According to PET-OMat-S (machine-learned potential), La2CaP (R-3m, rhombohedral) has a formation energy of -0.74 eV per atom.